First-principles data

compound; case; method; remark; result
InAlP2 (P-4m2) with Cd on 6.25% of the Al sites (6.8×10²⁰ cm⁻³); ordered alloy, periodic array of neutral dopants, at the undoped r2SCAN lattice, no spin-orbit coupling; LAK on r2SCAN geometries; not checked against measurements; dopant scattering strength for holes 0.19 eV from the band edge at scattering vector 0.55 Å⁻¹, as rms matrix element times cell volume 70 eV Å³
InAlP2 (P-4m2) with Zn on 6.25% of the Al sites (6.8×10²⁰ cm⁻³); ordered alloy, periodic array of neutral dopants, at the undoped r2SCAN lattice, no spin-orbit coupling; LAK on r2SCAN geometries; not checked against measurements; dopant scattering strength for holes 0.19 eV from the band edge at scattering vector 0.55 Å⁻¹, as rms matrix element times cell volume 44 eV Å³
Be-doped AlAs (F-43m, 3.4×10²⁰ cm⁻³, 1.56% of Al sites substituted); non-SOC calculation, ordered array of neutral impurities, host at its undoped r2SCAN lattice constants; LAK on r2SCAN geometries; not checked against measurements; dopant scattering strength for holes 0.13 eV from the band edge at scattering vector 0.48 Å⁻¹, as rms matrix element times cell volume 35 eV Å³
Cd-doped InSb (F-43m, 9.0×10²⁰ cm⁻³, 6.25% of In sites substituted); ordered doping with neutral centers, lattice parameters constrained to undoped r2SCAN+rVV10 values, excluding spin-orbit coupling; TASK on r2SCAN geometries; not checked against measurements; dopant scattering strength for holes 0.27 eV from the band edge at scattering vector 0.68 Å⁻¹, as rms matrix element times cell volume 79 eV Å³